| formula | case | theory | remark | result |
|---|---|---|---|---|
| non-polar orthorhombic (Pbcn) HfO2 with Nb on 3.12% of the cation sites and N on 1.56% of the anion sites | stress-free, one quasi-random Hf31NbO63N cell | r²SCAN+rVV10 | not checked against measurements | energy relative to the polar Pca21 phase 59.9 meV per formula unit |
| Al(C2H5)Cl2/Al3Sc(111) with mixed Al/Sc termination | - | rev-vdW-DF2 | - | shortest bond from adsorbate Al to surface Al 2.62 Å; shortest bond from adsorbate Al to surface Sc 3.16 Å; shortest bond from adsorbate Cl to surface Sc 2.66 Å; shortest bond from adsorbate Cl to surface Al 2.82 Å; Al-C bond length within the adsorbate 1.98 Å; C-C bond length within the adsorbate 1.53 Å |
| Ni(C2H5)Cl/NiAl(110) with mixed Al/Ni termination | - | r²SCAN+rVV10//rev-vdW-DF2 | the same calculation in rev-vdW-DF2 missed its lab check | formation energy (against Ni(s), CH4(g), HCl(g) and H2(g)) 0.61 eV |
| bare (0001)-oriented β-Si3N4 surface | surface Si atom (bonded to 3 N, and to O of the adsorbate; 0.2 Å below the adsorbate-free surface's top heavy atom) beside reacted EtOH (split into C2H5O (on Si) and H (on N)), coverage 0.67 per nm² | r²SCAN on r²SCAN+rVV10 geometries | the surface is metastable, as it has a lower form; other products may be lower | Bader charge of Si (ground state) 3.12 e; Bader charge of Si (with the core hole, counting its charge) 3.14 e |
| single Ru adatom on a single pseudomorphic layer of Zn on Cu(111) | - | r²SCAN+rVV10 | functionals disagree on its spin; the added element's arrangement is assumed | distance to the nearest Zn atom (at the easiest hop's saddle) 2.41 Å; height above the clean surface's outermost atom (at the easiest hop's saddle) 1.74 Å; Bader charge (at the easiest hop's saddle) -0.19 e; magnitude of its Hirshfeld spin moment (at the easiest hop's saddle) 1.86 μB |
| C2H5* → CH3* + CH2* on Ru(10-11) | - | harmonic transition-state theory on RPBE//rev-vdW-DF2 | - | log10 of the forward rate constant in s⁻¹ (200 °C) 3.4; log10 of the forward rate constant in s⁻¹ (300 °C) 5.1; log10 of the forward rate constant in s⁻¹ (400 °C) 6.4; log10 of the backward rate constant in s⁻¹ (300 °C, per site at unit coverages) 1.2 |
| an O vacancy in amorphous Ga-Zn oxide (Ga:Zn = 5:1) | 174-atom sample no. 7 | HISS + transition-state theory with r²SCAN prefactors | a learned potential made the glass; not checked against measurements; the highest saddle's energy is only estimated | activation energy of the defect's diffusivity (charge +2, 100 to 400 °C) 1.34 eV; log10 of the diffusivity's Arrhenius prefactor in cm²/s (charge +2, 100 to 400 °C) -2.4 |
| gas-phase reaction Al(CH3CH(CH2)CH3)2I → Al(CH3CH(CH2)CH3)I + CH3CH(CH2)CH3 | - | r²SCAN-D4//PBE0-D3(BJ) | not checked against measurements | reaction enthalpy at 298 K 293.5 kJ/mol |
| a free-standing (001) film of 6 cation layers cut from anatase (I41/amd) TiO2 | at -2% biaxial strain, bare | one-shot HSE06 on r²SCAN+rVV10 orbitals and geometries | this method missed its lab check; the k-mesh can miss a band edge | ionisation energy (from the bulk band edge, mean of both faces) 8.12 eV |
| W (110), bare | reaction Mo(CO)6 → Mo(CO)5* + CO* at a full inhibitor layer of methanesulfonic acid (bound by MeSO3H → CH3SO3* + ½ H2; 6.1 per nm²), 1.48 nm² cell | r²SCAN+rVV10 | not checked against measurements; from a constrained structure, not a true saddle | transition-state energy (relative to the separated reactants) 7.26 eV; activation barrier (from the adsorbed state) 7.64 eV; shift of the transition-state energy by the inhibitor (inhibited less uninhibited surface, each at its best site) 12.87 eV |
| H2/CoSi2(110) with mixed Co/Si termination | - | RPBE//rev-vdW-DF2 | the same calculation in rev-vdW-DF2 missed its lab check on binding energies | harmonic free energy of adsorption at 10 Pa (200 °C) 0.78 eV; harmonic free energy of adsorption at 10 Pa (300 °C) 0.98 eV; harmonic free energy of adsorption at 10 Pa (400 °C) 1.18 eV |
| the gas-phase reaction Si(CH3)3(NHSi(CH3)3) + cyclo[OSiH2OSiH2OSiH2] → Si(CH3)3(NHSiH2OSiH2OSiH2OSi(CH3)3) | second reactant: a molecular model of a siloxane ring of three Si; surface modeled: silica | ωB97X-D3(BJ) | - | Hirshfeld charge on the less positive Si at the reaction site in the product 0.44 e; Hirshfeld charge on the more positive Si at the reaction site in the product 0.46 e |